Calculations on the (100) surface of Ca7Ni4Sn13 (space group P4/m) (ending in half a plane of Ca over Sn) with r2SCAN yield a mean in-plane tensile surface stress of 1.2 N/m.

With r2SCAN, we obtain for the (0001) surface of Ti (space group P6/mmm) (ending in half a plane of Ti over 2 Ti) a mean in-plane tensile surface stress of 1.2 N/m.

Calculations on a (100)-oriented Np<sub>2</sub>Se<sub>5</sub> surface (space group P4<sub>2</sub>/nmc) (outermost layer Se, subsurface Np<sub>2</sub>Se<sub>3</sub>) with r2SCAN yield a mean in-plane tensile surface stress of 1.7 N/m.

Calculations on a (001)-oriented CaCuSn<sub>3</sub> surface (space group Cmmm) (outermost layer half a layer of CaSn, subsurface CuSn<sub>2</sub>) with r2SCAN yield a mean in-plane tensile surface stress of 0.8 N/m.

With r2SCAN, we obtain for a (100)-oriented NiPd<sub>3</sub> surface (space group P4/mmm) (outermost layer half a layer of Pd, subsurface NiPd) a mean in-plane tensile surface stress of 1.1 N/m.

Calculations on a (100)-oriented AuAl surface (space group P2<sub>1</sub>/m) (outermost layer Al, subsurface Au) with r2SCAN yield a mean in-plane tensile surface stress of 0.4 N/m.

With r2SCAN, we obtain for the (10-11) surface of Nb2RhAl3 (space group P63/mmc) (ending in half a plane of Rh over 2 Al) a mean in-plane tensile surface stress of 2.5 N/m.

Calculations on the (100) surface of alpha-YSF (space group P4/nmm) (ending in YSF over YSF) with r2SCAN yield a mean in-plane tensile surface stress of 0.7 N/m.

Calculations on a (110)-oriented VAlAsO surface (space group P4/nmm) (outermost layer half a layer of AlAs, subsurface VO) with r2SCAN yield a mean in-plane tensile surface stress of 1.3 N/m.

With r2SCAN, we obtain for a (11-1)-oriented Zr<sub>3</sub>TiN surface (space group C2/m) (outermost layer Zr, subsurface Zr<sub>2</sub>Ti) a mean in-plane tensile surface stress of 1.5 N/m.

Calculations on a (101)-oriented SrPtAuSn<sub>2</sub> surface (space group P4/nmm) (outermost layer half a layer of Sr, subsurface AuSn) with r2SCAN yield a mean in-plane tensile surface stress of 0.7 N/m.

Calculations on a (11-20)-oriented ordered Mg<sub>0.5</sub>Hg<sub>0.5</sub>Te surface (space group R3m) (outermost layer MgHgTe<sub>2</sub>, subsurface MgHgTe<sub>2</sub>) with r2SCAN+rVV10 yield a mean in-plane tensile surface stress of 0.3 N/m.

With r2SCAN, we obtain for a (10-2)-oriented RhSi surface (space group P2<sub>1</sub>/c) (outermost layer Si, subsurface Rh) a mean in-plane tensile surface stress of -0.6 N/m.

Calculations on the (111) surface of MgNi2Sn (space group Fm-3m) (ending in half a plane of Mg over Ni) with r2SCAN yield a mean in-plane tensile surface stress of 1.3 N/m.

With r2SCAN, we obtain for the (20-1) surface of FeNi (space group C2/m) (ending in Fe over Ni) a mean in-plane tensile surface stress of 0.8 N/m.

Calculations on the (110) surface of Pr2AlGe6 (space group C2/m) (ending in 2 Ge over Ge) with r2SCAN yield a mean in-plane tensile surface stress of 1.3 N/m.

Calculations on the (001) surface of CsHg (space group P-1) (ending in Hg over Cs) with r2SCAN yield a mean in-plane tensile surface stress of 0.1 N/m.

Calculations on a (10-10)-oriented Sc<sub>2</sub>Hf<sub>3</sub>N<sub>4</sub> surface (space group P-3m1) (outermost layer ScHfN, subsurface HfN<sub>2</sub>) with r2SCAN yield a mean in-plane tensile surface stress of 0.2 N/m.

With r2SCAN+rVV10, we obtain for a (101)-oriented HfS<sub>3</sub> surface (space group P2<sub>1</sub>/m) (outermost layer S, subsurface S and HfS) a mean in-plane tensile surface stress of 0.2 N/m.

With r2SCAN+rVV10, we obtain for a (100)-oriented HgCd<sub>2</sub>Te<sub>2</sub>Se surface (space group Cmc2<sub>1</sub>) (outermost layer Te, subsurface Cd) a mean in-plane tensile surface stress of 0.6 N/m.

With r2SCAN, we obtain for a (100)-oriented MgPdSi surface (space group P2<sub>1</sub>/c) (outermost layer MgSi, subsurface Pd) a mean in-plane tensile surface stress of 1.1 N/m.

Calculations on a (110)-oriented Ag<sub>3</sub>AsS<sub>4</sub> surface (space group Pmn2<sub>1</sub>) (outermost layer Ag, subsurface S) with r2SCAN yield a mean in-plane tensile surface stress of -0.4 N/m.

With r2SCAN, we obtain for a (10-11)-oriented Sc<sub>2</sub>InSe surface (space group P6<sub>3</sub>/mmc) (outermost layer half a layer of Se, subsurface In) a mean in-plane tensile surface stress of 0.2 N/m.

Calculations on a (0001)-oriented DyCuSi surface (space group P6<sub>3</sub>/mmc) (outermost layer half a layer of Dy, subsurface CuSi) with r2SCAN yield a mean in-plane tensile surface stress of 0.2 N/m.

Calculations on the (111) surface of L12 ZrIr3 (space group Pm-3m) (ending in ZrIr3 over ZrIr3) with r2SCAN yield a mean in-plane tensile surface stress of 2.5 N/m.

With r2SCAN, we obtain for a (011)-oriented CaAu<sub>2</sub> surface (space group Imma) (outermost layer CaAu, subsurface Au) a mean in-plane tensile surface stress of 0.1 N/m.

With r2SCAN+U, we obtain for a (010)-oriented clinopyroxene CoGeO<sub>3</sub> surface (outermost layer 2 O, subsurface Co) a mean in-plane tensile surface stress of 1.2 N/m.

Calculations on a (110)-oriented C<sub>12</sub>H<sub>8</sub>MnN<sub>4</sub>S<sub>2</sub> surface (space group C2/c) (outermost layer 2 H (out of C<sub>3</sub>H<sub>2</sub>NS), subsurface 2 C, C<sub>2</sub>H<sub>2</sub>, CNS, H, H, CH, C<sub>3</sub>NS (out of C<sub>3</sub>H<sub>2</sub>NS) and C) with r2SCAN+rVV10 yield a mean in-plane tensile surface stress of 0.1 N/m.

Calculations on a (110)-oriented L12 TiZn<sub>3</sub> surface (space group Pm-3m) (outermost layer half a layer of Zn, subsurface TiZn) with r2SCAN yield a mean in-plane tensile surface stress of 0.7 N/m.

Calculations on the (011) surface of Fe3Ni2 (space group Immm) (ending in half a plane of Fe over Fe and Ni) with r2SCAN yield a mean in-plane tensile surface stress of 1.9 N/m.

Calculations on a (100)-oriented Fe<sub>3</sub>AlSi<sub>2</sub> surface (space group P4/mmm) (outermost layer half a layer of AlSi<sub>2</sub>, subsurface 3 Fe) with r2SCAN yield a mean in-plane tensile surface stress of 2.5 N/m.

Calculations on a (100)-oriented YbCoC<sub>2</sub> surface (space group Amm2) (outermost layer half a layer of Yb, subsurface CoC<sub>2</sub>) with r2SCAN yield a mean in-plane tensile surface stress of 0.3 N/m.